crystal; symmetry; theory; remark; highest optical phonon frequency at Γ [cm-1]
PdSr3NaO6; R-3c, rhombohedral; r2SCAN meta-GGA; without LO-TO splitting; 569
HfAgF6; Fm-3m, cubic; r2SCAN meta-GGA; "has imaginary modes; without LO-TO splitting"; 655